Calculated properties

crystal & case & theory & remark & result \\
\hline
Si(100)-(2×1), with one F on each dimer atom & etch step (*O)(*Si)(*SiF)SiF + F2(g) → (*O)(*Si)SiF2 + *SiF2 (F2 breaking the Si-Si dimer bond; O inserted in one of its back bonds), 1.18 nm² cell & HSE06-D3(BJ)//r2SCAN+rVV10 & not checked against measurements & energy of reaction (infinitely separated reactants to product) -8.62 eV \\
scission of surface-bound Al(C$_2$H$_5$)$_3$Cl into surface-bound Al(C$_2$H$_5$)$_2$Cl and C$_2$H$_5$ on the Al/Ru termination of RuAl(110) & - & rev-vdW-DF2 & this method puts whole depositions too far uphill; a bond is so stretched that an adsorbate may be little more than its pieces & reaction energy for separately adsorbed reactants and products -1.31 eV \\
the reaction AlH(CH3)2* + CuCl* → AlH(CH3)2Cl* + Cu* on Al/Cu-terminated η2-CuAl(001) (axes b < c < a) & - & rev-vdW-DF2 & this method puts whole depositions too far uphill & reaction energy for separately adsorbed reactants and products 0.25 eV \\
a-Si$_3$N$_4$ with 4.3 NH$_2$/nm² and 4.3 NH/nm² & etch step (*N)3Si(OH) + H2O(g) + H2O(g) → (*N)2Si(OH)2 + *NH + H2O(g) (H2O breaking the Si-N back bond, with a second H2O as the proton's relay), at the Si that starts bonded to O at 1.65, N at 1.73, N at 1.78 and N at 1.79 Å, whose 1.78 Å bond breaks, 1.16 nm² cell & rev-vdW-DF2//r2SCAN+rVV10 & not checked against measurements; its edge-sharing tetrahedra may be unusually reactive; one patch of a glass that a learned potential made; one site of one small amorphous model; the surface is metastable, as it has a lower form & overall reaction energy (isolated reactants to isolated products) -0.01 eV; reaction energy from separated reactants to adsorbed products -0.50 eV \\